DFT results

[DFT (PBE)] Rh3Pd2Ni2 (space group R3m): volume = 13.7 Å³ per atom
[SevenNet-l3i5+D3(BJ) (machine-learned potential)] ordered In0.5Ga0.5S0.5Se0.5 (space group #6), +1.5% uniaxial strain along [100], other dimensions held: energy relative to the unstrained cell = 1.291 meV/atom, uniaxial stress, positive in tension = 1.066 GPa
[DFT (PBE)] LaMnSn2 (space group #63): calculated gap between filled and empty bands at the mesh's k-points, which can be wider than the band gap (0 if under 0.1 eV) = 0.00 eV
[SevenNet-l3i5 (machine-learned potential)] Ba2NbSnO6 (space group #123), at 10 GPa: volume = 13.8 Å³ per atom
[DFT (PBE)] Cs2InCoF6 (space group #225): calculated band gap = 0.00 eV
[DFT (r2SCAN)] alpha-B (space group R-3m) (remark: without LO-TO splitting): highest zone-center phonon = 1193 cm⁻¹
[PET-OMat-S (machine-learned potential)] corundum-type V2O3 (space group R-3c), +3% uniaxial strain along [0001], other dimensions held (remark: doubtful: it relaxed to a cell whose proportions differ from the given one's by over 8%): energy relative to the unstrained cell = 7.793 meV/atom, uniaxial stress, positive in tension = 7.785 GPa
[DFT (LDA)] Y6AlC2Pb (space group #123): volume = 22.2 Å³ per atom
[PBE+D3(BJ)] Ga4S3Te3 (space group Cm): mean distance from the Ga site to its first shell of neighbours = 2.682 Å
[DFT (PBEsol)] Zr2V3W4Mo (space group Cmm2), +2% uniaxial strain along [010]: volume = 15.8 Å³ per atom
[DFT (PBEsol)] NiTa2 (space group Fm-3m), +1.6% uniaxial strain along [001], other dimensions held: mean distance to the nearest neighbour = 2.562 Å, shortest distance from Ta to its first shell of neighbours = 2.562 Å, longest distance from Ta to its first shell of neighbours = 2.562 Å
[PBE+D3(BJ)] Pt2SSe3 (space group Pm): density of states within about 0.4 eV of the Fermi level = 0.218 states/eV per atom